phonons at Γ and the response to a field (r²SCAN+D4) run on AuAsSe in Pca21, no. 29 finished: static relative permittivity supplied to AMSET = 17.2, effective polar optical phonon energy ħω_po = 14 meV
phonons at Γ and the response to a field (r²SCAN+rVV10) run on Hg2Cd2ZnTe5 in I-4m2, no. 119 finished: static relative permittivity supplied to AMSET = 14.7, effective polar optical phonon energy ħω_po = 15 meV